Computed values

Cu2NiSi (I-4m2, #119) / r2SCAN / ε2^inter(0.5 eV) 60 / ε2^inter(0.75 eV) 19 / ε2^inter(1 eV) 8.7 / ε2^inter(1.25 eV) 8.3 / ε2^inter(1.5 eV) 8.8 / ε2^inter(2 eV) 12
Ba3Au2Zn3 (Cmcm, #63) / r2SCAN / ε2^inter(3 eV) 4.7 / ε2^inter(5 eV) 4.8
Sr2Rh2Si (C2/c, #15) / r2SCAN / ε2^inter(3 eV) 8.8 / ε2^inter(5 eV) 4.6
BaAu3In2 (Cmcm, #63) / r2SCAN / ε2^inter(3 eV) 8.8 / ε2^inter(5 eV) 4.1